Task: estimate the DFT (r2SCAN) result for ZrTaN₂ (space group P4/mmm, tetragonal).
Answer: width of the clear window above the lowest plasmon 0.00 eV, width of the hyperbolic range of photon energy 0.00 eV, chroma C* 6, lightness L* 96, redness a* -1 and yellowness b* 6